Computed values

* adsorbate-free NiAl(110) paired with non-crystalline SiO₂ bearing 4.1 OH per square nanometre, initial uptake of Mo(CO)6 with no inhibitor, precursor pressure of 10 Pa: transition-state theory on optB88-vdW//r²SCAN+rVV10 (no better than guessing on published processes) (remark: r2SCAN+rVV10 missed its lab check on sticking probabilities; first steps on ideal surfaces, not a film's selectivity; one patch of a glass that a learned potential made; the limits are for a further step that takes 1 s or no time; the slab has a lower form; this approach missed its lab check on selectivity) lower limit of log10 of the uptake rate on NiAl(110) over that on SiO2 (350 °C) -0.1, upper limit of log10 of the uptake rate on NiAl(110) over that on SiO2 (350 °C) 2.4